DFT results

1. amorphous indium gallium oxide with an atomic In:Ga ratio of 1:2, In atom (bonded to 5 O at 2.06 to 2.34 Å), non-defective cell, melt-quench realization 5: HSE06 on r2SCAN geometries (remark: such values missed their lab check, which had only other elements; a learned potential made the glass) C_Q(¹¹⁵In) -166 MHz
2. amorphous multicomponent oxide with In, Ga and Zn cations in a mole ratio of 2:3:1, In atom (neighbours O at 2.07, 2.19, 2.24, 2.29, 2.48 and 2.63 Å; H at 1.91 Å; nearest metal Ga at 3.20 Å; 1.91 Å from the defect) at an O vacancy holding one H (charge +1; as H on metal; the missing O was bonded to 3 In and 1 Ga; nearest metals In at 2.3 Å, In at 2.4 Å, Ga at 2.4 Å, In at 2.5 Å and Ga at 2.8 Å): LAK on r2SCAN geometries (remark: such values missed their lab check, which had only other elements; a learned potential made the glass; the sign means little, as η is near 1) C_Q(¹¹⁵In) -208 MHz, EFG asymmetry parameter η 0.93